Computed values

| crystal | symmetry | case | theory | remark | result |
|---|---|---|---|---|---|
| antiparallel bilayer of Bi2Te3 sliding from AbCaB CbAcB to AbCaB AcBaC stacking | - | sites labeled bottom to top, uppercase for anions and lowercase for cations | r²SCAN+rVV10 | not checked against measurements | change in the electrostatic potential step (vacuum above minus below) -92.9 mV; switchable 2D polarization (half the magnitude of the change in the vertical dipole per area) 0.411 pC/m; interlayer binding energy 18.51 meV/Å²; sliding barrier 29.53 meV per unit cell; sliding barrier per area 1.786 meV/Å²; peak interlayer shear stress 361 MPa |
| 4H-silicon carbide | - | beryllium-boron pair (Be$_\text{Si}$–B$_\text{C}$), 4H polytype, charge -2, spin 1/2, on the hexagonal site of Si and the quasi-cubic site of C, about Cs symmetry, nucleus: C with 4 Si at 1.88 to 1.91 Å, 3.08 Å from the atom with the most spin | PBEsol on HSE06 geometries | - | isotropic ¹³C hyperfine coupling a 13.2 MHz; axial ¹³C hyperfine coupling b (A∥ = a + 2b) 2.93 MHz; net spin on the atom (in its Voronoi cell) 0.029 electrons |
| In-Ga-Zn oxide (amorphous, 1:3:6 metal atomic ratio) | - | O atom (bonded to 1 In, 1 Ga and 2 Zn; 3.88 Å from the defect) at an O vacancy holding one H (charge -1; as H on metal; the missing O was bonded to 1 Ga and 3 Zn; nearest metals Ga at 1.8 Å, Zn at 2.0 Å, Zn at 2.0 Å, Zn at 2.6 Å and In at 3.3 Å) | LAK on r²SCAN geometries | such values missed their lab check; a learned potential made the glass; it may ionize in a larger cell; metals trap two of the electrons, and in HSE06 such forms are almost never as stable as charge +1 | quadrupole coupling C_Q of ¹⁷O 2.51 MHz |
| BAs (F-43m) with Te on 1.56% of the As sites (5.7×10²⁰ cm⁻³) | - | periodic array of neutral dopants, at the undoped r2SCAN lattice, no spin-orbit coupling | HSE06 on r²SCAN geometries | not checked against measurements | number of free electrons per dopant 1; theoretical band gap of the undoped host 1.821 eV |
| reaction Mo(N(CH3)2)4(g) + 24/13 SiH4(g) → Mo(s) + 24/13 SiH3N(CH3)2(g) + 24/13 HN(CH3)2(g) + 4/13 C2H6(g) + 2/13 N2(g) | - | - | RPBE//rev-vdW-DF2 | this method missed its lab check, putting depositions too far uphill | electronic reaction energy -2.45 eV; reaction free energy with each gas at 1 bar (200 °C) -3.38 eV; reaction free energy with each gas at 1 bar (300 °C) -3.61 eV; reaction free energy with each gas at 1 bar (400 °C) -3.83 eV |
| pristine (110) face of RuAl | - | ordered monolayer of the alcohol C10H5F17O (R-OH → RO* + ½ H2, R = 1H,1H,2H,2H-perfluorodecyl), 2.66 × 10¹⁴ molecules/cm², 1 per cell | optB88-vdW on rev-vdW-DF2 geometries | not checked against measurements; r2SCAN+rVV10's magnetism here may be an artefact | reaction energy per molecule (from the uncoated surface and the gas, negative if favourable) -2.18 eV |
| the reaction Al(hfac)* → Al* + hfac* on Cu(111) | - | hfac: hexafluoroacetylacetonate | rev-vdW-DF2 | - | Al-O distance in the transition state (breaking bond) 3.04 Å; magnitude of the transition state's imaginary frequency (rigid slab) 63 cm-1; net Bader charge on the adsorbate in the transition state -0.04 e; zero-point correction to the forward barrier -0.05 eV |
| rearranged form of bare monoclinic HfO2(001), then modified (O replaced by 2 F: 0.9 per nm²) | - | recoil ejection of HfF from the surface, kick along the outward normal to the group HfF as a whole with ligands that it shared with its neighbours, which has 5 Hf-O and 1 F-Hf bonds to the surface and whose Hf lies 1.20 Å below the highest atom, 1.06 nm² cell at 0 K, one trajectory after a recoil of 18.98 eV, the departing fragment being the kicked atoms with any ligands that hung on them, less any that have broken away | r²SCAN molecular dynamics | - | kinetic energy of the departing fragment along the normal (at 120.42 fs) 3.27 eV; kinetic energy of the departing fragment along the normal (at 151.15 fs) 2.29 eV; kinetic energy of the departing fragment along the normal (at 185.5 fs) 1.96 eV; kinetic energy of the departing fragment along the normal (at 226.62 fs) 1.35 eV; kinetic energy of the departing fragment along the normal (at 271.46 fs) 1.45 eV |
| bare α-Al2O3(0001) | - | reaction SiH2(NHtBu)2 → SiH2(NHtBu)* + NHtBu* (dissociative adsorption), calculated in a cell of 1.37 square nanometers | r²SCAN+rVV10 | this method missed its lab check on barriers; other bonds change too | reverse barrier 1.02 eV |
| GaN (gallium nitride) | - | boron on the nitrogen site (B$_\text{N}$), q = -1, S = 1/2, no electron-phonon scattering, defect density 1e20 cm⁻³, orientational average | HSE06 (partly with r²SCAN force constants) + T-matrix and Boltzmann transport | the same calculation in r2SCAN missed its lab check on dopants that give free carriers; leaves out scattering by the defect's spin or reorientation; the change in the bonds probably reaches beyond the atoms calculated; from a small supercell, whose images affect the defect strongly | lattice thermal conductivity at 300 K (with only the defect's mass change) 238 W/(m K) |
| shorted capacitor of polar (Pca21) Hf0.5Zr0.5O2 (001) on Ti-ended TiN(111) and under Nb-ended NbN(111) | - | 8 cation planes thick, ordered alloy, rock-salt TiN and rock-salt NbN strained to fit the film, abrupt single-domain model, polarization counted from cubic fluorite, polarized away from the top interface | r²SCAN+rVV10 | not checked against measurements; an electrode reconstructed; the film became distorted at an interface | out-of-plane zero-field polarization of the structure in the film's middle (counted from cubic fluorite) 48.8 μC/cm²; electric displacement field in the film's middle 47.2 μC/cm²; out-of-plane strain in the film's middle (relative to the bulk at the same in-plane lattice) 0.2 % |
| Si(001) 2x1 (rest of the surface covered with Cl) | - | reaction F* + H* → HF(g) (recombinative desorption) at the two atoms of one dimer (Si-F and Ge-H), calculated in a cell of 2.36 square nanometers | HSE06-D3(BJ)//r²SCAN+rVV10 | its k-points omit Γ, so the gap may be too wide | lowest unoccupied level of the slab (after the step, with any gaseous product gone, relative to vacuum) -4.82 eV |
| bare β-Ga2O3(010) | - | ordered monolayer of the thiol C18H38S (R-SH → RS* + H*, R = octadecyl, H* on a surface anion), 4.37 molecules per nm², 3 per cell | optB88-vdW on rev-vdW-DF2 geometries | this kind of calculation missed its lab check; such changes were mostly too negative | change in work function on coating (the step in the vacuum level, with no band bending) -1.60 eV |
| (110) surface of silicon with every outermost atom terminated by a single fluorine atom | - | etch step (*Si)(*SiF)2SiF + H2O(g) → (*Si)(*SiF)2Si(OH) + HF(g) (H2O replacing F), computational cell spanning 1.25 nm² in the surface plane | rev-vdW-DF2//r²SCAN+rVV10 | not checked against measurements; includes a rearrangement after desorption | desorption energy of the gaseous product -0.20 eV |
| AlSb (aluminum antimonide) | No. 216 | recoiling Al atom, PKA coordinated by 4 Sb, 144-atom supercell, 0 K, recoil direction [-1 0.15 0.55], 46° from the direction to a bonded neighbor, impact parameter 1.2 Å with the Sb atom 5.0 Å ahead, single trajectory, PKA energy 20.6 eV | r²SCAN molecular dynamics | - | time of the highest potential energy 228.4 fs; distance of the struck atom from its site (at the highest potential energy) 3.67 Å; closest Al-Al approach in the cell 2.01 Å; closest Al-Sb approach in the cell 1.76 Å; closest Sb-Sb approach in the cell 2.85 Å |
| reaction Ru(PhEt)(chd)* + O* → Ru(chd)* + cyclo[C(CH2CH3)CH(O)CHCHCHCH]* on Ru(10-15) precovered with 5.9 O per nm² | - | 1.69 nm² cell, PhEt: ethylbenzene, chd: 1,3-cyclohexadiene | rev-vdW-DF2 | this method missed its lab check on clean surfaces' barriers; the layer rearranges into a higher form than its reference, and a lower one may exist; the search may have missed a lower arrangement of the layer; the clean surface's value is doubtful; the barrier may be too low, as DFT didn't follow the whole path; the clean surface was searched harder than the layer; only an estimate, as no saddle converged; the clean surface's cell may differ in width | energy of the transition state less that on the clean surface, both relative to the gas 1.86 eV |
| ferroelectric t-PbZr$_{0.5}$Ti$_{0.5}$O$_3$(001) (P4mm) between (001)-oriented iridium plates with no voltage across them | - | 17-cation-plane film ending in (Zr,Ti)O$_2$, chemically ordered alloy, fcc Ir lattice-matched to the film, atomically abrupt single-domain model | RPBE on r²SCAN+rVV10 geometries | the same calculation in HSE06 missed its lab check; carriers spilled into the film in r2SCAN+rVV10, so barriers and fields reflect a pinned band edge, not the interface | electron barrier (interface that the polarization points away from) 0.98 eV; electron barrier (interface that the polarization points toward) -0.15 eV; hole barrier (interface that the polarization points away from) 1.53 eV; hole barrier (interface that the polarization points toward) 2.65 eV |
| β-ZrF4(100) with one added ZrF4 unit | - | reaction ZrBr3* + F* + SiBr4(g) → ZrBr4* + SiFBr3(g) at the added Zr atom (originally bonded to 6 F), 1.54 nm² cell | r²SCAN+rVV10 | not checked against measurements; a state may be metastable | reaction energy of the ligand's uptake -0.01 eV |
| interstitial C at the coincidence interface of C54 TiSi2(001) with N-terminated wurtzite AlN(000-1) | - | 1 solute atom/0.79 nm², supercell matching 4:9 surface cells, rotation θ = 0.1°, ε(AlN) = 2.5%, 1.9%, with a < b < c | RPBE | the same calculation in r2SCAN missed its lab check; an idealized interface, with no sites tried inside the AlN; the fracture surfaces are metastable; the conductor would break within itself first | Rice-Wang change in the work of separation per solute atom (negative if embrittling) (solute on the TiSi2 fracture surface) -0.17 eV |
| intact Ga-O bond near the interface of amorphous SiO$_2$ on ($\bar{2}$01) β-Ga$_2$O$_3$ | - | 0.0 Å into the β-Ga2O3 from interface 1, total charge 0, reaction: Ga-O + HCl → Ga-Cl + H-O | r²SCAN + harmonic transition-state theory | one path at one site in one model; the bonds that change differ from those named; only H's modes are counted; no tunnelling; not checked against measurements | kinetic isotope effect on the forward rate, hydrogen over deuterium (at 125 °C) 2.7; kinetic isotope effect on the forward rate, hydrogen over deuterium (at 400 °C) 2.0; kinetic isotope effect on the reverse rate, hydrogen over deuterium (at 125 °C) 4.7; kinetic isotope effect on the reverse rate, hydrogen over deuterium (at 400 °C) 2.6 |
| AlN (aluminum nitride) | - | zinc-oxygen pair (Zn$_\text{Al}$–O$_\text{N}$), charge +1, spin 1/2, about Cs symmetry, nucleus: N with 4 Al at 1.88 to 1.90 Å, 2.96 Å from the atom with the most spin | DFT-HSE06 | - | net p spin on the atom (in its PAW sphere) 0.035 electrons |
| VN | P-6m2 | Ni on N's site | DFT-r2SCAN | not checked against measurements | solution energy (against bulk Ni and N2) 7.86 eV |
| cubic boron arsenide | - | nickel on the boron site (Ni$_\text{B}$), spin-polarized, total moment 2 μB at charge state -1 and 1 μB at charge state -2 | HSE06 + one-dimensional multiphonon theory | the carrier changes its orbital on the way; from an extrapolated curve; such values missed their lab check badly, and real capture can be far faster | direct multiphonon capture cross-section at 300 K (electron capture at charge -1) 4.1e-17 cm²; direct multiphonon capture cross-section at 150 K (electron capture at charge -1) 1.2e-17 cm²; direct multiphonon capture cross-section at 450 K (electron capture at charge -1) 6.4e-17 cm²; direct multiphonon capture coefficient at 300 K (electron capture at charge -1) 8.1e-10 cm³/s; activation energy of the capture cross-section near 300 K (electron capture at charge -1) 0.03 eV |
| GaAs (gallium arsenide) | No. 216 | Sn on Ga's site at the Ga core of the 90° Shockley partial, Burgers vector 1/6⟨112⟩, line along ⟨110⟩, glide plane (111), core structure: glide set, with the double-period reconstruction, one defect per 16.0 Å of line | DFT-r2SCAN | - | distance from Sn to its nearest atom (in the bulk, charge +1) 2.60 Å; Löwdin charge of Sn (in the bulk, charge +1) 0.50 e |